First-principles data

When NiPdGeSi (Pm) is calculated with PBE, the average distance d_avg from Pd to the 5 nearest atoms is 2.531 Å.